DFT-HSE06 gives Cl on O's site next to Y on Al's site in α-Al2O3 in R-3c (charge +2, spin 1/2, about C1 symmetry, nucleus: Al with 5 O at 1.78 to 2.02 Å, 2.37 Å from the atom with the most spin) (remark: the isotropic part lacks core polarization) a principal ²⁷Al hyperfine value (smallest in size) of -14.2 MHz, a principal ²⁷Al hyperfine value (middle in size) of -15.1 MHz and a principal ²⁷Al hyperfine value (largest in size) of -15.7 MHz.
DFT-HSE06 gives a substitutional tantalum impurity at the aluminum site in aluminum nitride (AlN) (charge +1, spin 1/2, about Cs symmetry, nucleus: Al with 4 N at 1.86 to 1.90 Å, 3.2 Å from the atom with the most spin, mean of 2 alike) (remark: the isotropic part lacks core polarization) a principal ²⁷Al hyperfine value (smallest in size) of 19.8 MHz, a principal ²⁷Al hyperfine value (middle in size) of 20.2 MHz and a principal ²⁷Al hyperfine value (largest in size) of 25.1 MHz.